DFT results

1. Cu₃Ti₂Nb₂O₁₂ in No. 201: r2SCAN+U density 5.35 g/cm³
2. TbY₃Au₂As₄ in No. 194: DFT-r2SCAN density 8.08 g/cm³, energy above competing phases 101 meV/atom, states at Fermi level 0.13 per eV per atom
3. Bi₈W₇Se₆S₂₀ in No. 143: r2SCAN+rVV10 density 6.87 g/cm³, energy above competing phases 35 meV/atom, cohesive energy 4.46 eV/atom
4. Ti2InN in P63/mmc, (10-10) surface: DFT-r2SCAN surface energy 1.49 J/m²
5. Cs₂Y₂Ti₃O₁₀ in No. 14: r2SCAN+U+rVV10 shear modulus 49 GPa, Young's modulus 123 GPa
6. YGeTe3 in R-3, elements: metals: DFT-r2SCAN energy of the cheapest swap of two unlike atoms 1.79 eV
7. Cu₂SiTe₃(100) surface in No. 9: DFT-r2SCAN (remark: may be polar) surface energy 0.40 J/m²
8. Ba₅Sc₂Nb₃Te₅ in No. 139: DFT-PBEsol volume 33.6 Å³ per atom
9. Sr₂TeS in No. 166: r2SCAN+rVV10 formation energy -2.22 eV per atom
10. Sr2Mn2OF6 in Fd-3m: DFT-HSE06 calculated band gap 4.05 eV
11. BaRh₈Ga₆Bi₂ in No. 123: DFT-r2SCAN shear modulus 50 GPa, Young's modulus 128 GPa
12. Sm₄IrGa₁₂ in No. 229: DFT-r2SCAN (remark: 4f moments left out) magnetic moment 0.00 μB per atom